Computed values

crystal; space group; theory; result; expt.
Y3Ag4Al4; Immm; DFT-r2SCAN; total magnetic moment per atom 0.00 μB per atom; -
Ca2SnO4; Pbca; DFT-HSE06; theoretical VBM–CBM gap 4.78 eV; Ca2SnO4 (Pbam): band gap = 5.05 eV
(331)-oriented RbAlO₂ surface; Fd3̄m; DFT-r2SCAN; surface energy σ 1.20 J/m^2; -
PbFCl-type ZrOS; -; DFT-HSE06; "theoretical direct gap Eg^dir 1.66 eV; theoretical band gap including spin-orbit coupling 1.60 eV"; -